formula  space group  case  functional  result
Al$_{4}$CoGd$_{2}$Ge$_{2}$  I4/mmm  -  r2SCAN  DOS near E$_{F}$ (about ±0.2 eV) 0.279 states/eV per atom; spin polarisation near the Fermi level -16.51 %; largest local magnetic moment (spin contribution) 7.136 μ_B
AlZrTaO6  P42nm  -  MACE-MPA-0 (machine-learned potential)  B$_{0}$ 194 GPa
VMoSe$_{3}$Te  P3m1  antimony-for-vanadium substitution, on 1 of 4 sublattice sites  rev-vdW-DF2  unit-cell parameter a 3.459 Å; cell parameter along the c axis 12.91 Å; average distance from the dopant site to its 6 nearest neighbors 2.725 Å; relative change in volume per atom 4.426 %
Ag$_{2}$Ba$_{2}$AsSb  P$\bar{6}$m2  -  PET-MAD-S 1.6+D3(BJ) (machine-learned potential)  volume 29.1 Å³ per atom